Calculated properties

Calculations on a free-standing (100) film of 6 cation layers cut from polar orthorhombic (Pca21) HfO2 (polar axis c, 1×2 cell, bare, doped with 2 Nd for Hf and 1 O vacancy per 51 Å² cell, dopants in the outermost cation layer) with r2SCAN+rVV10 (remark: not checked against measurements; the doped film is only metastable; includes a lasting rearrangement of the host; the k-mesh can miss a band edge; 4f levels left out) yield an ionisation potential of the dopant-side surface of 6.67 eV, an ionization energy at the surface far from the dopants of 7.67 eV, an electron affinity of the surface near the dopants of 2.39 eV, a surface electron affinity on the side of the slab furthest from the dopant atoms of 3.38 eV and a calculated band-gap energy (counting any surface states) of 4.28 eV.
Calculations on the reaction SiH3* → SiH2* + H* (decomposition of an adsorbed fragment; the group's H moves to a surface Al atom that is three or more bonds from its site, and its Si atom bonds to a surface N atom that is two bonds from its site) at two bonded surface atoms (Al-H and N-SiH3) on AlN(10-10), otherwise clean (in-plane supercell area of 1.23 nm²) with transition-state theory on rev-vdW-DF2//r2SCAN+rVV10 (remark: r2SCAN+rVV10 missed its lab check on barriers) yield a log₁₀ k at 1100 °C (barrier crossing, k in s⁻¹) of 8.7, a log₁₀ k at 1350 °C (barrier crossing, k in s⁻¹) of 9.4 and a log₁₀ k at 1600 °C (barrier crossing, k in s⁻¹) of 9.8.
With PBEsol on HSE06 geometries, we obtain for a Co_Ga center in IGZO (space group #10) (Ga and Zn ordered in rows, charge -1, spin 3/2, about Cs symmetry, nucleus: Ga with 5 O at 1.85 to 2.20 Å, 3.31 Å from the atom with the most spin, mean of 2 alike) (remark: the sign means little, as η is near 1) a ⁶⁹Ga quadrupolar coupling constant C_Q of -14.1 MHz.
With RPBE//rev-vdW-DF2, we obtain for the surface dissociation step Al(CH3)Cl* + * → Al(CH3)* + Cl* on Al/Ru-terminated RuAl(110) an energy barrier for the surface reaction from the adsorbed initial state of 0.12 eV.
Calculations on the short-circuited TiN(111)/Pca2_1-Hf0.5Zr0.5O2(001)/TiN(111) heterostructure with each electrode terminated by its Ti plane (8 cation planes thick, ordered alloy, rock-salt TiN strained to the film, abrupt single-domain model, polarization relative to cubic fluorite, Ru in place of the metal of the electrode's first plane at the top interface, polarized toward the top interface) with LDA on r2SCAN+rVV10 geometries (remark: not checked against measurements) yield an internal electric field along the film normal (positive along the polarization) of 8.2 MV/cm.
With r2SCAN+rVV10, we obtain for a Hf monomer on bare TaC(100) a nearest C neighbor distance in the transition-state geometry of the most favorable hop of 2.08 Å, a Δz from the clean surface's topmost atom, at the saddle point of the hop with the lowest activation energy of 1.95 Å, a net atomic charge from Bader analysis at the saddle of the easiest hop of 0.76 e and an absolute value of the Hirshfeld-projected spin moment on the adatom, easiest-hop TS of 0.00 μ_B.
With DD-PBE0 on HSE06 geometries, we obtain for Ir on Ge's site in rutile GeO2 (space group P42/mnm) (charge 0, spin 1/2, about D2h symmetry, nucleus: Ge with 6 O at 1.86 to 1.91 Å, 3.46 Å from the atom with the most spin, mean of 4 alike) (remark: the isotropic part lacks core polarization) an isotropic component of the germanium-73 hyperfine tensor of 1.96 MHz and a ⁷³Ge axial hyperfine parameter b (defined by A∥ = a + 2b) of 0.03 MHz.
With DFT-r2SCAN, we obtain for Si-doped InSb (F-43m, 2.3×10²⁰ cm⁻³, 1.56% of Sb sites substituted) (neutral impurity centers of point symmetry -43m, periodically repeated, lattice vectors from the r2SCAN+rVV10 pristine crystal) (remark: not checked against measurements) a mean Si nearest-neighbour bond length of 2.594 Å, a displacement of the Si atom from its ideal lattice site of 0.00 Å and an average distance from the original host atom to its nearest neighbors before substitution of 2.824 Å.
With r2SCAN on r2SCAN+rVV10 geometries, we obtain for the reaction La-O + HBr → La-Br + H-O of one molecule with one La-O bond in LaAlO3 (amorphous) (averaged over 3 representative bonds) (remark: the same calculation in r2SCAN+rVV10 missed its lab check on reaction energies; a learned potential made the glass; the search is unsure in glasses with a metal; at some sites the attacked bond doesn't fully break; at some sites it includes a lasting rearrangement of the glass) a Δ_rE relative to the infinitely separated molecule and glass, negative if exoergic of 0.91 eV.
With ωB97X-D3(BJ), we obtain for an intermediate of the gas-phase ligand exchange Ru(dmpd)2 + AlCl3 → Ru(dmpd)Cl + Al(dmpd)Cl2 (singlet, with both the old and the new bonds; dmpd: 2,4-dimethylpentadienyl) an Al-C bond distance (bond that forms during the reaction) of 1.99 Å and a Mayer bond order (MBO) of the Al–C bond created during the reaction of 0.93.
Calculations on a free-standing (110) film of 6 cation layers cut from rutile (P42/mnm) TiO2 (2×1 cell, bare, doped with 1 Hf for Ti per 38 Å² cell, dopants in the middle layers) with PBEsol on r2SCAN+rVV10 geometries (remark: not checked against measurements) yield a solution energy (taking up monoclinic HfO2 and giving off rutile TiO2) of 0.556 eV per Hf and a magnitude of the dopant-induced change in the vacuum potential step across the slab of 0.21 eV.
Calculations on SiHMe3 adsorbed on hydroxylated wurtzite ZnO(0001), with 5.6 bridging OH per nm² (coverage 0.92 per nm², intact) with RPBE-D3//r2SCAN+rVV10 (remark: not checked against measurements; the slab has an unscreened polarization field; at best metastable, as a reacted form is lower in r2SCAN+rVV10) yield a binding energy to the surface (negative if bound) of -0.65 eV.
Calculations on the reaction O-H* + O-Ti(OiPr)3* → (O)2Ti(OiPr)2* + iPrOH (later ligand exchange; following O-H* + Ti(OiPr)4 → O-Ti(OiPr)3* + iPrOH; the grafted Ti is bonded to two O of the surface) on hydroxylated monoclinic HfO2(-111), with 2.3 terminal OH and 2.3 bridging OH per nm² (1.31 nm² cell) with RPBE//r2SCAN+rVV10 (remark: not checked against measurements) yield an overall reaction energy, products separated of 1.75 eV, a reaction energy to infinitely separated products (best site among those sampled) of 1.19 eV, a reaction energy, final state = products on the surface before desorption of 1.77 eV and an energy cost of desorbing the gaseous product from the surface of -0.02 eV.
Calculations on the band of the rock of CH2 bonded to C and N (mixed with the rock of CH3 bonded to C; rock of CH3 bonded to N; the higher in wavenumber of 2 such; one mode per cell) at the reacting site after the step N-Hf(NH2)(NEtMe)2* + NH3 → N-Hf(NH2)2(NEtMe)* + HNEtMe (earlier: Hf(NEtMe)4 binds at N-H and loses NEtMe as HNEtMe, then NH3 replaces the grafted group's NEtMe with NH2, releasing HNEtMe) on β-Si3N4(0001) (NH2: 6.0 nm⁻², NH: 6.0 nm⁻²) (in-plane cell area of 1.5 nm²) with r2SCAN+rVV10 (remark: the product may have lower forms) yield an assigned motion's contribution to the vibrational band of 25 %.
Calculations on an O vacancy near the interface of SiO2 on the polar faces of 4H-SiC (model 3) (1.9 Å into the amorphous SiO2 from interface 1, the Si face, (0001), of 4H-SiC against SiO2, total charge 0, reaction: Si-Si + H2 → Si-H + H-Si) with HSE06 + transition-state theory with a kT/h prefactor (remark: one path at one site in one model; not checked against measurements) yield a log10(k_rev/s⁻¹) with zero-point energy correction at 125 °C of -19.1 and a log10(k_rev/s⁻¹) with zero-point energy correction at 400 °C of -5.8.
With LAK on r2SCAN geometries, we obtain for a Zn atom (bonded to 4 O; 3.07 Å from the defect) at an O vacancy with one H 2.4 Å away (charge -1; as H on metal; the missing O was bonded to 1 Ga and 3 Zn; the metals nearest to the vacant site are Zn at 1.6 Å, Ga at 1.8 Å, Zn at 2.0 Å, Zn at 2.5 Å and Zn at 3.5 Å) in amorphous Ga-Zn mixed oxide with a molar Ga-to-Zn ratio of 1:2 (remark: such values missed their lab check; a learned potential made the glass; metals trap two of the electrons, and in HSE06 such forms are almost never as stable as charge +1) a ⁶⁷Zn quadrupolar coupling constant C_Q of -24.0 MHz.
Calculations on a Ge atom (bonded to 4 Cl, and to Ir of the surface) of intact adsorbed GeCl4 on pristine Ir(111) (surface coverage 0.98 nm⁻²) with RPBE ΔSCF on r2SCAN+rVV10 geometries (remark: not checked against measurements; partly dissociated, with a bond stretched by over 18%; a 3p hole stands in for the 3d one; at best metastable, as a reacted form is lower) yield a XPS chemical shift of Ge 3d5/2 vs. Ge bonded to 4 Cl in GeCl4(g) (adsorbate-free surface work function added) of -3.64 eV.
Calculations on the recoil ejection of AlO from the surface of initially adsorbate-free Al(110) slab with O added at an areal density of 4.4 nm⁻² (AlO kicked as a unit along the outward surface normal, shared ligands included, 1 Al-Al, 3 Al-O and 1 O-Al surface bonds, Al 0.94 Å below the topmost atom, 0.90 nm² supercell, T = 0 K, one 11.85 eV recoil trajectory, fragment taken as the kicked atoms with whatever ligands clung to them, less any lost) with r2SCAN molecular dynamics yield a normal kinetic energy of the departing fragment at 108.25 fs of 0.40 eV, a normal kinetic energy of the departing fragment at 178.38 fs of 0.05 eV, a normal kinetic energy of the departing fragment at 206.05 fs of 1.14 eV, a normal kinetic energy of the departing fragment at 235.59 fs of 1.13 eV and a normal kinetic energy of the departing fragment at 259.22 fs of 0.26 eV.
Calculations on the reaction SiFI* → SiI* + F* on Si-terminated Mo5Si3(110) with rev-vdW-DF2 (remark: this method missed its lab check) yield an energy barrier for the surface reaction from the adsorbed initial state of 0.83 eV.
With DFT-r2SCAN, we obtain for a nearest-neighbor Be_Ga–Be_Ga pair in wurtzite gallium nitride (space group #186) (charge -1, Cs symmetry, local vibrational mode: the highest of 9) (remark: may lie within the host's longitudinal optical band) a ν_harm(¹⁵N) − ν_harm(¹⁴N) for substitution of one N at a distance of 1.70 Å from the defect Be of -4.4 cm^-1.
With r2SCAN with half a core hole, we obtain for an O atom (neighbours Ga at 1.88 Å (which has 5 O), In at 2.08 Å (5 O), In at 2.10 Å (6 O)) in amorphous phase of In-Ga-Zn-O with 3:2:1 cation stoichiometry (no defects, quench #8, broadening = 1 eV, energy calibrated to expt. ZnO peak) (remark: such values missed their lab check; a learned potential made the glass) an oxygen K-edge XAS onset (0.25 Mb cross-section threshold) of 531.54 eV, a spectral centroid E_c of the oxygen K-edge absorption in the range 528 to 548 eV of 538.87 eV, an O K-edge XAS peak position (1st of 4 peaks) of 533.3 eV, an O K-edge absorption peak energy (2nd of 4 peaks) of 535.7 eV, an O K-edge XANES peak position (peak 3 of 4) of 537.6 eV and an O K-edge XANES peak energy (peak 4 of 4) of 540.5 eV.
With DD-RSH-CAM, we obtain for a Pd_Sb center in orthorhombic antimony selenide (substitutional on Wyckoff letter c (multiplicity 4), selenium coordination number 5, mean neighbour distance 2.84 Å) (remark: a charge may not be stable) a minimum stable charge state of -3 e.
Calculations on an O vacancy with added NH near the a-SiO2/a-InGaZnO4 interface (depth in a-SiO2 = 1.6 Å, relative to interface 1) with DFT-HSE06 (remark: one site in one model; not checked against measurements) yield an E_b (positive if bound) relative to an isolated NH radical at fixed charge 0 of 6.84 eV, a binding energy of NH relative to the free radical (Fermi energy at the centre of the band gap of amorphous InGaZnO4, positive if favourable) of 3.13 eV and an energy needed to detach the bound NH as a free radical when the Fermi level lies at the conduction band minimum (CBM) of amorphous InGaZnO4 of 5.75 eV.
With r2SCAN+rVV10, we obtain for HfCp(NMe2)3 adsorbed on fluorinated anatase TiO2(101), with 5.2 terminal F and 5.2 bridging F per nm² (coverage 0.86 per nm², intact) (remark: not checked against measurements; the gap nearly closes, so it's sensitive to the cell and method) a binding energy to the surface (negative if bound) of -1.71 eV.
With DFT-r2SCAN, we obtain for Be on Ga's site in luzonite Ga3AlAs4 (space group P-43m) (an ordered alloy) a Q_Bader(Be), q = -1 of 1.58 e.
With G0W0 from r2SCAN + r2SCAN relaxation energies, we obtain for an As_O center in ordered Hf0.5Zr0.5O2 (space group #2) (at the 2i position of the ordered alloy, a site surrounded by 1 Hf, 2 Zr and 1 O atoms at 2.20 Å on average) (remark: a charge may not be stable; the host's gap may be too narrow; not converged with the cell's size; not checked against measurements) a triple donor level (3+/2+) above E_v of 2.88 eV and a double donor level (2+/+) above E_v of 2.80 eV.
With DFT-r2SCAN, we obtain for an In atom (bonded to 6 O; 3.72 Å from the defect) at interstitial H (charge -1; as a hydroxyl; nearest metals Ga at 2.5 Å, Ga at 2.6 Å, In at 2.9 Å, In at 3.1 Å and Ga at 3.3 Å) in amorphous In-Ga oxide (In:Ga = 1:2) (remark: not checked against measurements; a learned potential made the glass; it may ionize in a larger cell; metals trap two of the electrons, and in HSE06 such forms are almost never as stable as charge +1; without the cell's charged background, about 0.2 eV higher per unit of positive charge; with the core hole its sign may differ) an initial-state In 1s core-level binding energy shift relative to the In average in the defect-free film of -0.52 eV and an initial-state ΔBE(In 1s) vs. the same atom without the defect of 0.02 eV.
With DFT-r2SCAN, we obtain for wurtzite Al0.75Sc0.25N with Ca on 8.33% of the cation sites and Hf on 8.33% of the cation sites (stress-free, one quasi-random Al28Sc12Hf4Ca4N48 cell, lowest unconstrained path found for polarization reversal in 48 formula units) (remark: not checked against measurements) a polarization switching barrier of 51.2 meV per formula unit.
Calculations on antipolar orthorhombic Pbca ZrO2 with cation fractions of 6.25% germanium and 6.25% tin (stress-free, Zr28Ge2Sn2O64 SQS supercell, one configuration) with DFT-r2SCAN (remark: not checked against measurements) yield an energy above the polar orthorhombic phase (Pca2_1) of 33.5 meV per formula unit.
With r2SCAN ΔSCF, we obtain for Ge on La's site next to Y on La's site in hexagonal La2O3 (space group P-3m1) (charge -3, atom: Y with 7 O at 2.16 to 3.07 Å, part of the defect) (remark: such values missed their lab check, which had only other elements) an Y 3d core-level shift with respect to Y_La in the 0 charge state of -0.76 eV, an Y 3d BE shift due to initial-state effects, relative to the Y-on-La defect at q = 0 of -0.72 eV and a final-state component of the Y 3d CLS (vs. Y_La with q = 0) of -0.04 eV.
With r2SCAN+rVV10//rev-vdW-DF2, we obtain for Ti(CH3)Cl3 adsorbed on Al-terminated Al3Ti(110) precovered with 10.0 Cl per nm² (1.4 nm² cell) (remark: the same calculation in rev-vdW-DF2 missed its lab check on clean surfaces; the surface itself rearranges; an adsorbed state may be short-lived; the layer has a lower arrangement that the search missed; may include a further rebuilding of the surface; the clean surface was searched harder than the layer; it binds differently on the clean surface) a change in adsorption energy relative to the clean surface (positive = weaker binding) of 1.89 eV.
With HISS, we obtain for Be on C's site next to O on C's site in C (space group Fd-3m) (net spin 1 μB at charge -1 and 0 μB at charge -2) (remark: this method missed its lab check) a double acceptor level (-/2-) above E_v of 5.09 eV and a double acceptor level (-/2-) below E_c of 0.93 eV.